[BEEF-vdW] MgPtCu4 (F-43m, No. 216), neutral Pt vacancy (V(Pt)), 24-atom cell, from the pure elements: formation energy = 2.06 eV
[HSE06] Nb2Pd9Zn (P4/mmm), neutral Zn-on-Nb antisite, 24-atom cell, from the pure elements (remark: doubtful: it includes the strain energy of another functional's geometry): formation energy = -0.03 eV
[PBEsol] Sc4ZrO (P-1, No. 2), neutral interstitial He atom (He(i)), 36-atom cell, from the pure elements: formation energy = 2.03 eV
[OFR2] RbAg3Se2 (P-3m1), neutral Ag interstitial, 36-atom cell, from the pure elements (remark: doubtful: it includes the strain energy of another functional's geometry): formation energy = 1.39 eV
[r2SCAN] K7TaAs4 (Pmn21, No. 31), neutral K vacancy (V(K)) (9-fold site), 24-atom cell, from the pure elements: formation energy = 1.10 eV
[PET-OMat-S (machine-learned potential)] Hf2Zr2VS10 (C2/m, No. 12), neutral Hf-on-Zr antisite (Hf(Zr)), 30-atom cell, from the pure elements (remark: doubtful: it includes the strain energy of another functional's geometry): formation energy = -0.09 eV
[HSE06] Ta7Mo (P-1, No. 2), neutral interstitial C atom (C(i)), 32-atom cell, Ta-rich (remark: doubtful: it includes the strain energy of another functional's geometry): formation energy = -1.60 eV
[PET-OMAD-S (machine-learned potential)] Pt2PdZn4 (I4/mmm, No. 139), neutral Pd vacancy (V(Pd)), 28-atom cell, from the pure elements: formation energy = 1.00 eV
[TM] MgCdZn4O6 (P3), neutral Zn vacancy (site 2 of 2), 36-atom cell, from the pure elements (remark: doubtful: it includes the strain energy of another functional's geometry): formation energy = 5.95 eV
[mBEEF] Pt3Cu4 (R3), neutral Cu vacancy (site 1 of 2), 28-atom cell, Pt-rich (remark: doubtful: it includes the strain energy of another functional's geometry): formation energy = 1.14 eV
[rev-vdW-DF2] In3As2Sb (Pmm2, No. 25), neutral Sb-on-In antisite (Sb(In)) (site 3 of 4), 24-atom cell, from the pure elements (remark: doubtful: it includes the strain energy of another functional's geometry): formation energy = 1.45 eV
[r2SCAN] MgMnSi (P4/nmm), neutral Mg vacancy, 24-atom cell, from the pure elements (remark: doubtful): formation energy = 1.87 eV
[PBEsol] Re3SnS4Te4 (R3m, No. 160), neutral Sn-on-Te antisite (Sn(Te)) (next to 2 Re and 1 Sn), 24-atom cell, from the pure elements: formation energy = 0.82 eV
[MS-PBEl] Mg11YCu (C2/m, No. 12), neutral Cu-on-Mg antisite (Cu(Mg)) (next to 1 Cu, 12 Mg and 1 Y), 52-atom cell, from the pure elements (remark: doubtful: it includes the strain energy of another functional's geometry): formation energy = 0.31 eV
[PET-MAD-S 1.6 (machine-learned potential)] ZrNb4VN6 (R3, No. 146), neutral Nb-on-Zr antisite (Nb(Zr)), 48-atom cell, from the pure elements: formation energy = 1.23 eV
[MACE-MPA-0 (machine-learned potential)] ordered MoSe1.5Te0.5 (R3m, No. 160), neutral Mo-on-Te antisite (Mo(Te)), 24-atom cell, from the pure elements (remark: doubtful: it includes the strain energy of another functional's geometry): formation energy = 3.03 eV
[PBEsol] Ga7P2As3Sb2 (P1, No. 1), neutral As vacancy (V(As)) (site 3 of 3), 28-atom cell, from the pure elements: formation energy = 2.83 eV
[vdW-DF3-opt2] Y3IrAl3SnGe (P3, No. 143), neutral interstitial C atom (C(i)), 27-atom cell, from the pure elements (remark: doubtful: it includes the strain energy of another functional's geometry): formation energy = 1.34 eV
[PET-OMat-S (machine-learned potential)] Ca3Y3AgS8 (R-3m, No. 166), neutral S vacancy (V(S)) (6-fold site), 30-atom cell, from the pure elements: formation energy = 4.71 eV
[r2SCAN+D3(BJ)] Ta2Mo2S7Te (P3m1, No. 156), neutral S vacancy (V(S)) (site 7 of 7), 36-atom cell, from the pure elements: formation energy = 3.23 eV
[r2SCAN+SOC] YHfPt6 (P4/mmm, No. 123), neutral Pt vacancy (V(Pt)) (next to 8 Pt and 4 Y), 32-atom cell, from the pure elements (remark: doubtful: it includes the strain energy of another functional's geometry): formation energy = 1.76 eV
[LDA] MgAc2O4 (I4/mmm, No. 139), neutral Ac vacancy (V(Ac)), 35-atom cell, from the pure elements (remark: doubtful: it includes the strain energy of another functional's geometry): formation energy = 11.34 eV
[MACE-MPA-0 (machine-learned potential)] Ca4SmB3O10 (Cm, No. 8), neutral O vacancy (V(O)) (site 6 of 6), 36-atom cell, from the pure elements: formation energy = 6.51 eV
[HSE06] La5Ga2Sn (I4/mcm, No. 140), neutral Ga-on-Sn antisite (Ga(Sn)), 32-atom cell, from the pure elements (remark: doubtful: it includes the strain energy of another functional's geometry): formation energy = 1.00 eV
[SCAN] CsRbMg2Sb2 (P4mm), neutral Cs vacancy, 24-atom cell, from the pure elements (remark: doubtful: it includes the strain energy of another functional's geometry): formation energy = 2.00 eV
[r2SCAN] Zr4AlC2Sb (P-6m2, No. 187), neutral Zr vacancy (V(Zr)) (site 2 of 2), 32-atom cell, from the pure elements: formation energy = 5.49 eV
[PBEsol] PbSn2S2Se (P21, No. 4), neutral Pb-on-Se antisite (Pb(Se)), 24-atom cell, from the pure elements (remark: doubtful): formation energy = 2.45 eV
[LAK] YLuNb2O8 (P2, No. 3), neutral Nb vacancy (V(Nb)) (site 2 of 2), 24-atom cell, from the pure elements (remark: doubtful: it includes the strain energy of another functional's geometry): formation energy = 16.80 eV
[r2SCAN+SOC] LaPtInGa2 (P4/nmm, No. 129), neutral La vacancy (V(La)), 30-atom cell, from the pure elements (remark: doubtful: it includes the strain energy of another functional's geometry): formation energy = 4.33 eV
[PBEsol] Nb2Cr3Al (R-3m, No. 166), neutral Nb vacancy (V(Nb)), 24-atom cell, from the pure elements: formation energy = 4.85 eV
[r2SCAN+rVV10] Ga5Al2As7 (Imm2), neutral Ga vacancy (site 1 of 3), 28-atom cell, from the pure elements: formation energy = 3.80 eV
[PBEsol] Ba3FeBi2O9 (P-3m1, No. 164), neutral O vacancy (V(O)) (next to 2 Bi), 30-atom cell, from the pure elements: formation energy = 1.55 eV